Calculated properties

RPBE//rev-vdW-DF2 gives the reaction HCOOH* → CHOH* + O* on Ru(0001) precovered with 1.3 (EtCp) per nm² (1.59 nm² cell) (remark: not checked against measurements; an adsorbed state may be short-lived) an energy of reaction with all species adsorbed separately of -0.19 eV.

optB88-vdW//r2SCAN+rVV10 predicts that the reaction MoO2Cl2 → MoO2Cl* + Cl* at a full inhibitor layer of benzotriazole (bound by benzotriazole → C6H5N3*; 2.0 per nm²), less one molecule per cell, on clean (110) surface of molybdenum (1.54 nm² supercell) (remark: not checked against measurements) has an adsorbed-product state energy with respect to the isolated reactants of -5.03 eV.